r²SCAN run on Ga solute at the Σ5(310)[001] STGB in bcc Mo, most energetically favourable site, 1 impurity atom per 0.78 nm² finished: distance between the gallium solute and its closest molybdenum neighbor = 2.57 Å, Bader charge of solute Ga = -0.30 e, gallium solute atomic volume from Voronoi analysis = 16.4 Å3